As measured, ILuS (hexagonal) has a density of 5.7 g/cm³ (X-ray density). Calculations on ILuS in Pmmn, #59 with HSE06 hybrid DFT yield a calculated smallest valence-to-conduction band separation at the same k-point of 3.67 eV, a density of 5.06 g/cm³ and a signed distance to the hull of all other phases (positive above) of -29 meV/atom.
Calculations on the (310) surface of Ti4TaN5 in I4/m with r2SCAN meta-GGA yield a surface energy of 1.47 J m⁻².
Calculations on CaCu₂LaSi₃SrZn in C2/m, #12 with r2SCAN meta-GGA yield an enthalpy of formation of -0.54 eV per atom.
With r2SCAN meta-GGA, we obtain for Pt3Cu4 in R-3m an enthalpy of formation of -0.10 eV per atom.
Calculations on AlGa₂O₆Rh in P2₁/m, #11 with HSE06 hybrid DFT yield an enthalpy of formation of -1.98 eV per atom.
With r2SCAN meta-GGA, we obtain for PdS₄Zr₂ in C2/m, #12 a total magnetic moment per atom of 0.00 μB/atom.
With G0W0 from HSE06 with spin-orbit coupling, we obtain for NaAg3Bi3AuCr16O56 in I4 (start: HSE06) a calculated band gap of 2.58 eV.
Calculations on Mg2CdZn2S5 in Pmm2 with r2SCAN meta-GGA yield a volume of 21.9 A^3/atom.
With r2SCAN meta-GGA, we obtain for Ni3Ta7O20 in P-1 a density of 8.70 g/cm³, a signed distance to the hull of all other phases (positive above) of 40 meV/atom and an E_coh of 6.92 eV per atom.
With r²SCAN+rVV10, we obtain for tetragonal inverse spinel GeO₄Zn₂ an energy of the next band above the CBM at the same k-point, relative to the CBM of 2.98 eV, a minimum VB1–VB2 splitting over states near the VBM of 0.00 eV, a minimum eigenvalue of the hole effective-mass tensor of 1.46 m0, an abs(E_v↑ − E_v↓) of 0.00 eV and a vertical energy spacing from the valence band edge to the next band below of 0.01 eV.
In experiments on AgCO2 (P21/c), the formation enthalpy is -669 kJ/mol for Ag2C2O4. Calculations on AgCO₂ in P2₁/c, #14 with r2SCAN meta-GGA yield an enthalpy of formation of -0.84 eV per atom.
Calculations on Mo₂O₉Ra₃ in R3̄c, #167 with r²SCAN+U (remark: without LO-TO splitting) yield a highest Γ-point phonon frequency of 837 1/cm.
Calculations on the (10-1) surface of Ca3ScAlSiS8 in P21/m with r2SCAN meta-GGA yield a surface energy of 0.69 J m⁻².
With RPA, on RPBE's structures, we obtain for the (10-14) surface of ScTiN2 in R-3m (sites: 1) an E_ads(H) from the RPA of 0.69 eV.
With r2SCAN meta-GGA, we obtain for Au₃Ba₂Mg in Pmmn, #59 a volume of 29.0 A^3/atom.
Calculations on As₂Mg in I4₁22, #98 with r2SCAN meta-GGA yield a G-modulus of 20 GPa and a Young's modulus of 53 GPa.
Calculations on Al₄BFGaHNa₈O₂₆Si₆ in P1, #1 with DD-r²SCANH with spin-orbit coupling yield a calculated band gap of 7.92 eV.
With r²SCAN+rVV10, we obtain for I₅Te₈Y₇ in P1, #1 a total magnetic moment per atom of 0.00 μB/atom.
Calculations on Mo₂ReSi in P4₂/mmc, #131 with vdW-DF-cx yield a density of 11.78 g/cm³, a signed distance to the hull of all other phases (positive above) of 92 meV/atom and a DOS at the Fermi level of 0.53 per eV per atom.
With r2SCAN meta-GGA, we obtain for the (211) facet of NbTaW₂ in Fm3̄m, #225 a surface energy of 3.34 J m⁻².
As measured, InTe (I4/mcm) has a density of 6.29 g/cm³ (298 K). With r²SCAN+rVV10, we obtain for InTe in R3m, #160 a density of 5.63 g/cm³, a signed distance to the hull of all other phases (positive above) of -41 meV/atom and an E_coh of 3.01 eV per atom.
Calculations on Li12Mo5PoO24 in P1 with HSE06 hybrid DFT yield a volume of 13.7 A^3/atom.
Calculations on As₂Na₈S in C2/m, #12 with r²SCAN+rVV10 yield a total magnetic moment per atom of 0.00 μB/atom.
With HSE06 hybrid DFT, we obtain for zircon-type LuO₄V in I4₁/amd, #141 an enthalpy of formation of -3.10 eV per atom.
With GGA-PBEsol, we obtain for AcBi₂Ni in P4/nmm, #129 a density of 10.79 g/cm³ and a DOS at the Fermi level of 0.70 per eV per atom.
Calculations on Li₅N₃Ni₃ in P6̄2m, #189 with r2SCAN meta-GGA yield a volume of 11.4 A^3/atom.
With HSE06 hybrid DFT, we obtain for AlN₂Sc in Pna2₁, #33 a calculated band gap of 4.24 eV.
Calculations on Cl₃CuK₂ in Pnma, #62 with r²SCAN+rVV10 yield a stabilisation energy of the self-trapped hole relative to the delocalised hole of 0.42 eV and a self-trapped hole level depth of 1.00 eV.
Calculations on Sc3TaC3 in I4132 with r²SCAN+rVV10 yield a bulk modulus B of 153 GPa.
Calculations on Sr2PtO4 in Pbca with evGW0 yield a calculated band gap of 2.33 eV.
With r2SCAN meta-GGA, we obtain for AlCo₂Nd in R3̄m, #166 (remark: 4f moments left out) a total magnetic moment per atom of 0.00 μB/atom.
Calculations on Co₂Sn₃Te₃ in P2₁/c, #14 with HSE06 hybrid DFT yield a calculated smallest valence-to-conduction band separation at the same k-point of 1.02 eV.